- zinc-blende mercury selenide, temperature: 300: a constant relaxation time in r2SCAN with spin-orbit coupling thermopower of the undoped material at 300 K -51 μV/K
- Al4Si9P3 [P-4m2]: r²SCAN density ρ 2.28 g/cm3, cohesive energy E$_c$ 4.40 eV/atom, electronic density of states at the Fermi level N(E$_F$) 0.056 per eV per atom
- BaCaSn [Pnma]: r2SCAN+rVV10 electron DOS mass 0.38 m_e, electron effective mass in the lightest direction 0.15 m_e, maximum directional electron effective mass 0.78 m_e, energy of the next band above the CBM at the same k-point, relative to the CBM 0.63 eV, DOS effective mass m$_d$* for holes 2.14 m_e, m$_h$* along the lightest direction 0.57 m_e
- Ge$_2$I$_2$Te [P-3m1]: r2SCAN+D4 net spin moment 0.00 μB per atom
- CdMo$_3$S$_4$ [P1]: HSE calculated band gap 1.54 eV
- AlITe [P6$_3$mc]: r2SCAN+rVV10 density ρ 4.43 g/cm3, energy relative to competing phases 7 meV per atom, cohesive energy E$_c$ 3.21 eV/atom
- RaBaPt [R3m]: anisotropic Eliashberg theory in PBEsol T$_c$ (aniso. Eliashberg) 0.0 K
- K3NaB3N3 [P3], compare: mixture: GGA-PBEsol GGA-PBEsol atomic volume 30.87 A^3/atom, E$_f$ (PBEsol) -0.756 eV/atom